DFT results

| Formula | Space group | Theory | Compression modulus [GPa] |
|---|---|---|---|
| Ba4S3Cl | Cmmm | r²SCAN | 42 |